Calculated properties

Compound	Space group	System	Functional	Remark	⁹¹Zr quadrupole coupling constant C<sub>Q</sub> [MHz]
ordered Hf<sub>0.5</sub>Zr<sub>0.5</sub>O<sub>2</sub>	Pc	substitutional W impurity at the Hf site, polar orthorhombic phase, Hf and Zr in alternate (001) planes, charge -1, spin 3/2, about C1 symmetry, nucleus: Zr with 7 O at 2.05 to 2.29 Å, 3.42 Å from the atom with the most spin	DD-PBE0 on HSE06 geometries	not checked against measurements	17.7
monoclinic zirconium oxide	-	substitutional vanadium impurity at the Zr site, charge 0, spin 1/2, about C1 symmetry, nucleus: Zr with 7 O at 2.04 to 2.29 Å, 3.15 Å from the atom with the most spin	PBEsol on HSE06 geometries	not checked against measurements	-23.1